* elementary step CH3* + O* → CH2* + OH* on Mo(321): rev-vdW-DF2 (remark: this method missed its lab check) Ea relative to separately adsorbed reactants 1.42 eV
* MoO2(HPO4)(OH)(H2O)2⁻ (aq), distorted octahedral, singlet, ligand bound by 1 phosphoryl O, protonated at phosphoryl O; ligand, in any protonation state: phosphate: ωB97M-V/SMD//B3LYP-D4 with no outer waters orbital energy of the HOMO -10.163 eV, lowest virtual orbital energy εL (possibly a diffuse state) 0.170 eV, solvation energy ΔE_solv in implicit solvent -308.9 kJ mol⁻¹, μ (center-of-mass origin) 7.53 D
* TiN(111) + 1 ML O (next-layer N sites) + 1/3 ML H (on O), tricarbonyl(trimethylenemethane)ruthenium adsorbed, surface cell area 0.93 nm²: r²SCAN+rVV10 Δμz of the cell on adsorption, with z along the outward normal and positive meaning positive end outward 0.08 e Å, work-function shift on adsorption -0.15 eV, ZPE correction to the adsorption energy 0.02 eV, ΔS_ads (harmonic, 250 °C, 1 bar) -177 J/(mol K)
* Ru(EtCp)2 adsorbed on hydroxylated bixbyite Y2O3(111), with 3.1 bridging OH per nm², intact molecule, surface coverage 0.52 nm^-2: RPBE-D3//r²SCAN+rVV10 (remark: not checked against measurements) adsorbate binding energy Eb (more negative = stronger binding) -1.12 eV